We ran MGGAC on a Zn substitutional on Cu in trigonal Al$_6$CuNi$_3$ in P3m1 (1 in every 4 substituted) and found that its DOS within ~0.4 eV of E$_F$ is 0.208 states/eV per atom.
We ran r2SCAN+D4 on SrAl in C2/m and found that its DOS within ~0.4 eV of E$_F$ is 0.619 states/eV per atom.